First-principles data

compound  method  remark  volumetric mass density [g/cc]  Young's modulus [GPa]  cation coordination number (mean)  average bond distance [Å]  energy of formation ΔE_f [eV per atom]
Si0.7Y0.24Al0.06O0.74N0.74 glass  r2SCAN+rVV10  a learned potential made the glass  3.469  141  4.57  1.931  -2.20